Computed values

r2SCAN+rVV10 run on SrAg2Au4 (I4/mmm, No. 139) finished: magnetization M = 0.00 Bohr magnetons per atom
DFT (r2SCAN) run on Cs3KCo2W2N7 (Cmcm, No. 63) (remark: the magnetic order is undecided) finished: magnetization M = 0.00 Bohr magnetons per atom
DFT (r2SCAN) run on Hf3Sn2N2 (P-3m1, No. 164) finished: magnetization M = 0.05 Bohr magnetons per atom
DFT (PBEsol) run on Ir finished: magnetization M = 0.00 Bohr magnetons per atom
r2SCAN+rVV10 run on Ac8Mg7Ir4 (P-3, No. 147) finished: magnetization M = 0.00 Bohr magnetons per atom
hybrid DFT (HSE06) run on Nd3YAl4O12 (R-3c, No. 167) (remark: 4f moments left out) finished: magnetization M = 0.00 Bohr magnetons per atom
r2SCAN+rVV10 run on K2HfTe3 (C2/m, No. 12) finished: magnetization M = 0.00 Bohr magnetons per atom
DFT (r2SCAN) run on Sc9Tl2B16 (P-6m2, No. 187) finished: magnetization M = 0.00 Bohr magnetons per atom
hybrid DFT (HSE06) run on Zn8(NH2)3(OH)2F11 (Pm) finished: magnetization M = 0.00 Bohr magnetons per atom
r2SCAN+rVV10 run on Cu3PO4 (P-3m1, No. 164) finished: magnetization M = 0.00 Bohr magnetons per atom
hybrid DFT (HSE06) run on Na6(BO4)(BO3) (P2_1, No. 4) finished: magnetization M = 0.00 Bohr magnetons per atom
DFT (r2SCAN) run on Fe6AlSi (Fm-3m, No. 225) finished: magnetization M = 1.83 Bohr magnetons per atom; vs measured: Fe3Al0.5Si0.5 (alloy): saturation moment per atom 1.38 μB (10 K, spontaneous magnetisation, vibrating sample magnetometer)